Calculations on iPr-amd adsorbed on Co/Si-terminated CoSi(100) (iPr-amd: N,N'-diisopropylacetamidinate) with rev-vdW-DF2 yield a minimum adsorbate–surface N–Co distance of 1.94 Å, a minimum adsorbate–surface N–Si distance of 1.83 Å, a d_max(C-C) within the adsorbate of 1.53 Å and a r_max(C–N), adsorbate-internal bonds of 1.49 Å.